{"compound": "Ni4GeSi3", "space_group": "P4mm", "method": "MACE-MPA-0 (machine-learned potential)", "shear modulus (Hill average) [GPa]": 67.29, "Young's modulus (Hill average) [GPa]": 178.9, "elastic constant C11 [GPa]": 272.2, "elastic constant C12 [GPa]": 80.84, "elastic constant C13 [GPa]": 123.5, "elastic constant C33 [GPa]": 423.9}
{"compound": "InFe6Ge", "space_group": "P4/mmm, tetragonal", "system": "+3% shear strain between [110] and [001]", "method": "HSE06", "remark": "doubtful: it relaxed to a cell whose proportions differ from the given one's by over 8%", "density of states within about 0.2 eV of the Fermi level [states/eV per atom]": 0.416, "spin polarisation near the Fermi level [%]": -49.95, "largest spin moment on one atom [μB]": 3.179, "energy relative to the unstrained cell [meV/atom]": 3.763, "shear stress [GPa]": 2.865}
{"compound": "TiAl2BaO6", "space_group": "R32, rhombohedral", "method": "r2SCAN", "mean electron mass [m_e]": 1.08}
{"compound": "SnZrHfS6", "space_group": "R-3, rhombohedral", "method": "rev-vdW-DF2", "volume [Å³/atom]": 22.6}
{"compound": "PtNiLa2O6", "space_group": "P21/c, monoclinic", "system": "spins ferromagnetic", "method": "BEEF-vdW", "net moment [μB/atom]": 0.20}
{"compound": "AlHfZr4N6", "space_group": "C2/m, monoclinic", "system": "-0.5% biaxial strain in the (001) plane", "method": "r2SCAN+SOC", "density of states within about 0.4 eV of the Fermi level [states/eV per atom]": 0.255}
{"compound": "Cd3NiPdPtZr3", "space_group": "P-62m, hexagonal", "system": "on the lattice of Zr3PtPdNiAl3", "method": "TM", "density of states within about 0.4 eV of the Fermi level [states/eV per atom]": 0.715}
{"compound": "ZnCu2GeS4", "space_group": "P1, triclinic", "method": "PBEsol", "volume [Å³/atom]": 18.2}
{"compound": "AlLuB2O6", "space_group": "R-3, rhombohedral", "system": "+2.4% biaxial strain in the (0001) plane", "method": "LDA", "computed smallest direct gap [eV]": 5.570}
{"compound": "ZnNi2Hf", "space_group": "P4/mmm, tetragonal", "method": "HSEsol", "density of states within about 0.2 eV of the Fermi level [states/eV per atom]": 0.430, "mean Fermi velocity [10⁵ m/s]": 5.813, "shear modulus (Hill average) [GPa]": 57.57, "Young's modulus (Hill average) [GPa]": 154.3, "elastic constant C11 [GPa]": 219.5, "elastic constant C12 [GPa]": 126.5}
{"compound": "ordered AsSe1.5S0.5", "space_group": "Cm, monoclinic", "method": "rVV10", "energy of formation [eV/atom]": -0.10}
{"compound": "ZnMgSc6O2", "space_group": "Fm-3m, cubic", "system": "+1.6% biaxial strain in the (110) plane", "method": "r2SCAN", "density [g/cm³]": 3.690, "mean distance to the nearest neighbour [Å]": 2.398, "shortest distance from Zn to its first shell of neighbours [Å]": 3.099, "longest distance from Zn to its first shell of neighbours [Å]": 3.170, "strain normal to the (110) plane [%]": -0.694}
{"compound": "Al7P6Sb", "space_group": "Cm, monoclinic", "system": "at 1 GPa", "method": "GFN1-xTB (tight binding)", "volume [Å³/atom]": 21.5}
{"compound": "Cd4HgZnTe6", "space_group": "P3m1", "method": "HSE06", "lattice constant a [Å]": 4.583, "lattice constant c [Å]": 22.62, "density [g/cm³]": 5.977, "mean distance to the nearest neighbour [Å]": 2.795, "shortest distance from Te to its first shell of neighbours [Å]": 2.673, "longest distance from Te to its first shell of neighbours [Å]": 2.846}
{"compound": "Co2ScC", "space_group": "P6222, hexagonal", "system": "at 2.5 GPa", "method": "r2SCAN", "volume [Å³/atom]": 11.1}
{"compound": "MnScCl5", "space_group": "C2/c, monoclinic", "system": "spins up-up-down-down", "method": "LDA+U", "remark": "doubtful: it relaxed to a cell whose proportions differ from the given one's by over 8%", "net moment [μB/atom]": 0.00}
{"compound": "ScBr2I", "space_group": "C2/m, monoclinic", "method": "LDA", "remark": "doubtful: it includes the strain energy of another functional's geometry", "energy of formation [eV/atom]": -1.92}
{"compound": "ordered Sc0.75Al0.25N", "space_group": "P21/m, monoclinic", "method": "r2SCAN", "volume [Å³/atom]": 10.7}
{"compound": "C4F6", "space_group": "R-3m, rhombohedral", "system": "at 6 GPa", "method": "rVV10", "volume [Å³/atom]": 10.5}
{"compound": "GaZnCd4N2", "space_group": "P-6m2, hexagonal", "method": "PET-OMat-S (machine-learned potential)", "energy of formation [eV/atom]": 0.46}
{"compound": "Mo3Se4Te2", "space_group": "P3m1, trigonal", "system": "at 3 GPa", "method": "optB88-vdW", "computed smallest direct gap [eV]": 0.784}
{"compound": "Ta2MgB6", "space_group": "P6/mmm, hexagonal", "method": "PBEsol", "volume [Å³/atom]": 9.0}
{"compound": "GaLiS2", "space_group": "I-42d, tetragonal", "method": "PET-MAD-S 1.6+D3(BJ) (machine-learned potential)", "bulk modulus [GPa]": 49}
{"compound": "ordered Ga0.5Al0.5S", "space_group": "I4/mcm, tetragonal", "method": "LAK", "energy of formation [eV/atom]": -0.89}